Calculated properties

According to r2SCAN, In<sub>3</sub>Al<sub>2</sub>P<sub>4</sub>Sb (R3m) (+3% biaxial strain in the (0001) plane) has a lowest optical phonon at the zone centre (negative if imaginary) of 34.17 cm⁻¹. According to PBEsol, KNa3TiS4 (P-43m) has a hole mass (harmonic mean over directions) of 3.212 m_e, a shear modulus (Hill average) of 3.86 GPa, a Young's modulus (Hill average) of 10.71 GPa, an elastic constant C11 of 33.20 GPa and an elastic constant C12 of 7.38 GPa. At the DD-r²SCANH level, Mg<sub>2</sub>SiO<sub>4</sub> (I-42d) shows a computed smallest direct gap of 8.765 eV. When Mg2SiO4 (forsterite, Pnma) is measured, the optical gap is 7.5 eV (single crystal, onset of absorption, possibly excitonic, band gap may be higher, optical transmission). According to HSE06, Cu<sub>4</sub>SnBi (F-43m) has a bulk modulus of 89 GPa. According to HSE06, MgPtPd<sub>2</sub> (P4/mmm) (+1% biaxial strain in the (001) plane) has a computed band gap of 0.0 eV. At the rMS-RPBEl level, TiGeO<sub>4</sub> (Cmmm) shows a volume of 10 Å³ per atom. At the HSE06 level, YZrF<sub>6</sub> (Fm-3m) (+0.5% uniaxial strain along [110]) (remark: without LO-TO splitting) shows a top optical phonon of 567 cm⁻¹. At the HSE06 level, MoSi2-type Cr<sub>2</sub>Al (-1% uniaxial strain along [100]) shows a density of states within about 0.2 eV of the Fermi level of 0.454 states/eV per atom, a mean Fermi velocity of 5.019 10⁵ m/s, an energy relative to the unstrained cell of 1.381 meV/atom and a uniaxial stress, positive in tension of -3.763 GPa.